formula, symmetry, functional, energy of mixing from Zn4SeS2Te and Cd4SeS2Te in the Cm structure [meV/atom]
Zn2Cd2SeS2Te, "Cm, no. 8", r²SCAN+D3(BJ)-ATM, 3.273